DFT results

Crystal	Functional	Remark	Result
Ta0.7Si0.3O2.35 glass	r2SCAN+rVV10	a learned potential made the glass	average BEC of O -2.28 e; average BEC of Si 3.92 e; average BEC of Ta 5.99 e
Hf0.7Ba0.18Ti0.12O1.82 glass	r2SCAN+rVV10	a learned potential made the glass	300 K min. thermal conductivity (Cahill-Pohl) 0.78 W/m-K; Cahill minimum lattice thermal conductivity κ_min at high temperature 0.85 W/m-K; longitudinal acoustic (LA) sound velocity v_LA 4.39 km/s; transverse sound velocity v_t 2.22 km/s